First-principles data

[r²SCAN] trigonal BaMgZn2Al2 in P-3m1, Zn_i⁰ defect, 24-atom cell: density of states within about 0.4 eV of the Fermi level = 0.419 states/eV per atom